anatase TiO2 with 2 In for Ti and 1 O vacancy in 24 formula units, lowest arrangement found, stress-free, space group Pm by r2SCAN+rVV10 (remark: not checked against measurements) → mean bond length of In 2.092 Å, effective coordination number of In 5.2, mean bond length of Ti 1.941 Å, effective coordination number of Ti 5.8